Calculated properties

Crystal & Space group & Theory & Result \\
\hline
GdB2C & Cmmm & DFT (r2SCAN) & density ρ 6.74 g/cm³; cohesive energy 6.47 eV per atom; density of states at the Fermi energy 0.31 per eV per atom \\
InOPr$_{3}$ & Pm$\bar{3}$m & DFT (PBE) & density ρ 7.19 g/cm³; decomposition energy (negative if stable) -61 meV/atom; density of states at the Fermi energy 0.47 per eV per atom \\